Computed values

With CCSD(T)//ωB97X-D3(BJ), we obtain for the gas-phase dissociative electron attachment e⁻ + Rh(CO)(PF3) → Rh(CO)⁻ + PF3 (remark: not checked against measurements; some of this molecule's thresholds have a large triples correction) a thermodynamic energy threshold E_thr at 0 K of 0.11 eV.

Calculations on V(Al) in theta-alumina (charge 0, spin 3/2, on the Al site with 4 O at a mean 1.77 Å, about C2 symmetry, nucleus: Al with 6 O at 1.82 to 1.95 Å, part of the defect, 3.58 Å from the atom with the most spin) with r²SCAN on HSE06 geometries (remark: the ground state is unsure) yield a ²⁷Al quadrupolar coupling constant of 5.98 MHz and a Voronoi spin population of the atom of -0.009 electrons.

With B2GP-PLYP-D3(BJ)//ωB97X-D3(BJ), we obtain for dissociative attachment (e + IrH → Ir⁻ + H, gas phase) (remark: not checked against measurements) a thermodynamic energy threshold E_thr at 0 K of 1.45 eV.

Calculations on germanium (Ge) (Fd-3m) (in tension along [210], other stresses relaxed) with r²SCAN yield a lateral strain ε_lat normal to the plane containing the load axis and [001] at 15% longitudinal tensile strain of -0.7 %, a lateral strain ε_lat normal to the plane containing the load axis and [001] at 17.5% longitudinal tensile strain of -0.5 %, a lateral strain ε_lat normal to the plane containing the load axis and [001] at 20% longitudinal tensile strain of -0.5 %, a lateral strain ε_lat normal to the plane containing the load axis and [001] at 22.5% longitudinal tensile strain of -0.5 %, a lateral strain ε_lat normal to the plane containing the load axis and [001] at 25% longitudinal tensile strain of -0.5 % and a lateral strain ε_lat normal to the plane containing the load axis and [001] at 27.5% longitudinal tensile strain of -0.7 %.

With RPBE//r²SCAN+rVV10, we obtain for the ligand transfer F* + Al(CH3)3 → CH3* + AlF(CH3)2, which hands CH3 to a top Si atom (originally bonded to 3 O and 1 F) on non-crystalline SiO2 with 4.1 F atoms per square nanometre (1.45 nm² cell) (remark: not checked against measurements; one patch of a glass that a learned potential made) an initial-state adsorption energy E_ads (negative values indicate binding) of 0.24 eV, an overall reaction energy, separated reactants to separated products of -0.71 eV, an energy of the adsorbed products relative to the separated reactants, before desorption of -0.63 eV and an energy change on desorption of the gaseous product of -0.09 eV.

Calculations on cleavage fracture on a (0001) plane decorated with Cu_Co substitutional defects in cobalt (Co) (P63/mmc) (4.78 Cu per nm² or 1 per 4 primitive cells of the plane, neutral cell, cut between atomic planes 1.98 Å apart) with RPBE on rescaled PBEsol geometries (remark: the same calculation in PBEsol missed its lab check) yield a change in relaxed work of separation per Cu atom (bulk-to-surface segregation energy, negative if embrittling) of -0.40 eV and a relative change in relaxed cleavage energy compared with the pristine crystal of -7.6 %.

Calculations on gaseous TaOF2 (name: difluorooxotantalum) with binary-encounter-Bethe (BEB) theory on Hartree-Fock orbitals with an ωB97M-V threshold (remark: not checked against measurements; Hartree-Fock's electronic state may differ from DFT's) yield a k_ion (Maxwellian electrons, k_BT = 2 eV) of 1e-16 m³/s, a k_ion (Maxwellian electrons, k_BT = 3 eV) of 8.4e-16 m³/s, a k_ion (Maxwellian electrons, k_BT = 5 eV) of 6e-15 m³/s and a k_ion (Maxwellian electrons, k_BT = 10 eV) of 3.6e-14 m³/s.

With rev-vdW-DF2, we obtain for an ordered monolayer of the phosphonic acid C8H19O3P (R-PO(OH)2 → RPO3* + H2, R = octyl) on Cu(111) (clean surface) (4.55 molecules per nm², 1 per cell) (remark: this kind of calculation missed its lab check; such tilts were far too large) a tail-group tilt (from surface normal) of 38 °.